{"compound": "orthorhombic PbCrO4B", "space_group": "Pnma", "method": "r2SCAN+U shifted to the HSE06 gap", "optical absorption edge at 1 μm⁻¹ (direct transitions only) [eV]": 3.60, "calculated absorption edge offset above Eg [eV]": 0.20, "optical absorption edge at 10 μm⁻¹ (direct transitions only) [eV]": 4.77, "direct contribution to the absorption coefficient at 589 nm [per μm]": 0.00, "ideal solar cell efficiency for a 0.5 μm thick absorber with direct absorption only [%]": 0.8}
{"compound": "triclinic C13H12O2S2", "space_group": "P-1", "method": "r2SCAN+rVV10 shifted to the HSE06 gap", "optical absorption edge at 1 μm⁻¹ (direct transitions only) [eV]": 4.39, "calculated absorption edge offset above Eg [eV]": 0.06, "optical absorption edge at 10 μm⁻¹ (direct transitions only) [eV]": 4.46, "direct contribution to the absorption coefficient at 589 nm [per μm]": 0.00, "ideal solar cell efficiency for a 0.5 μm thick absorber with direct absorption only [%]": 0.0}